Calculated properties

Formula  System  Method  Remark  Result
fourth transition state in the aqueous cleavage of the Si-N bond of Si(OSiH3)2(NH2)-NHSiH3 (a cluster model of silicon oxynitride) by HF with H3PO4  3 further explicit waters, etchant at 1 mol/L, its parts already together, associative path; at this point: Si-O breaks  ωB97M-V/SMD//B3LYP-D4  -  Wiberg bond order (WBO) of the silicon–nitrogen bond to the leaving group 0.47; charge of the central Si in Knizia's intrinsic atomic orbital scheme 1.87 e; q_IAO(leaving N) -0.93 e
Si0.5Ge0.5(100) with OH at each dimer's Si site and H at its Ge site, arranged on alternate sides of the dimer row  band of the Si-O stretch of OH bonded to Si (mixed with the bend of OH bonded to Si; motion of the slab's own bonds; the lower in wavenumber of 2 such; 3 modes per cell) at the reacting site before the step O-H* + MoO2Cl2 → O-MoO2Cl* + HCl, lateral cell size 1.2 nm²  GGA-PBEsol  one random arrangement of the alloy  harmonic vibrational frequency (intensity-weighted average) 782 cm-1